{"formula": "hexagonal K2Se2", "sg": "No. 189", "xc": "r²SCAN+rVV10 and r²SCAN", "remark": "signs depend on the cell's orientation", "piezoelectric modulus d11 [pC/N]": -1.9}
{"formula": "orthorhombic Be2ZnS3", "sg": "No. 43", "case": "for T = 600 K", "xc": "r2SCAN", "100 × F_cubic/F_harmonic at classical thermal displacements": 23, "Γ_4ph as a percentage of Γ_total for heat-carrying phonons": 10, "wave-like tunneling share of κL in percent": 5}
{"formula": "AgSiBO4", "sg": "I-4", "xc": "r2SCAN", "remark": "signs depend on the cell's orientation", "piezo constant e14 [C m⁻²]": -0.01, "piezo constant e15 [C m⁻²]": -0.05, "piezo constant e31 [C m⁻²]": 0.09, "piezo constant e36 [C m⁻²]": -0.30}
{"formula": "orthorhombic GaLaOS2", "sg": "No. 57", "case": "for T = 300 K", "xc": "r2SCAN", "median mean free path of heat carriers [nm]": 16, "median group velocity of heat-carrying phonons [km s⁻¹]": 2.5, "median lifetime of heat-carrying phonons [ps]": 6.6}
{"formula": "Ba3Hf2O5S2", "sg": "I4/mmm", "xc": "r2SCAN", "per-axis rms displacement of Ba atoms from equilibrium at 298 K [Å]": 0.084, "per-axis rms displacement of Hf atoms from equilibrium at 298 K [Å]": 0.060, "per-axis rms displacement of O atoms from equilibrium at 298 K [Å]": 0.089, "per-axis rms displacement of S atoms from equilibrium at 298 K [Å]": 0.080}
{"formula": "tetragonal ordered Hg0.5Cd0.5Te", "sg": "No. 115", "case": "for T = 300 K", "xc": "r²SCAN+rVV10", "50% quantile of the κL-weighted phonon frequency distribution [1/cm]": 25, "90% quantile of the κL-weighted phonon frequency distribution [1/cm]": 79}
{"formula": "Cu2BeSiSe4", "sg": "I-42m", "xc": "r2SCAN", "Raman shift Δν̃ of the most intense peak [1/cm]": 213, "percent area of the most intense Raman band": 43, "Raman efficiency (strongest line) [×10⁻⁹ per cm per sr]": 5600, "total Raman scattering efficiency [×10⁻⁹ per cm per sr]": 13000, "average electronic dielectric constant": 7.90}
{"formula": "tetragonal AlPS4", "sg": "No. 112", "xc": "r²SCAN and r²SCAN+rVV10", "optical dielectric constant": 4.14, "lattice contribution to the static dielectric constant": 1.31, "real part of the refractive index": 2.04, "optical birefringence": 0.040, "normal-incidence reflectance below the band gap": 0.116, "electronic polarizability [Å³ per formula unit]": 17.7}
{"formula": "orthorhombic In2BaTe4", "sg": "No. 66", "case": "electrons as charge carriers", "xc": "HSE06 + spin-orbit coupling", "S at carrier concentration 1e+18 cm⁻³ and T = 900 K [μV/K]": -524, "S at carrier concentration 1e+19 cm⁻³ and T = 900 K [μV/K]": -332, "S at carrier concentration 1e+20 cm⁻³ and T = 900 K [μV/K]": -177, "S at carrier concentration 1e+21 cm⁻³ and T = 900 K [μV/K]": -73}
{"formula": "Sc6Rh7Al16", "sg": "Fm-3m", "xc": "r2SCAN", "mean on-site force constant Φii of Sc [N/m]": 95, "mean on-site force constant Φii of Rh [N/m]": 149, "mean on-site force constant Φii of Al [N/m]": 139}
{"formula": "Mg4TeSe2S", "sg": "P-4m2", "xc": "r²SCAN+rVV10", "maximum phonon frequency [1/cm]": 369, "maximum ωLO(Γ) [1/cm]": 368, "DOS-weighted average phonon frequency ωav [1/cm]": 197, "ΘD from the first moment of the phonon DOS [K]": 378, "width of the widest forbidden frequency range between phonon bands [1/cm]": 32, "zero-point energy [meV atom⁻¹]": 36.7}
{"formula": "h-InYO3", "case": "p-type carriers", "xc": "HSE06 + spin-orbit coupling", "S at carrier concentration 1e+18 cm⁻³ and T = 300 K [μV/K]": 728, "S at carrier concentration 1e+19 cm⁻³ and T = 300 K [μV/K]": 530, "S at carrier concentration 1e+20 cm⁻³ and T = 300 K [μV/K]": 334, "S at carrier concentration 1e+21 cm⁻³ and T = 300 K [μV/K]": 157}